MgNiO2 (Pmmm)
functional: N12
formation energy: -1.7 eV per atom